First-principles data

At the r²SCAN level, LaYZn2As2O2 [P4mm, tetragonal] shows a distance to the next valence band of 0.00 eV.
At the r²SCAN+rVV10 level, Cs6ZnBr8 [R-3] shows a distance to the next valence band of 0.00 eV.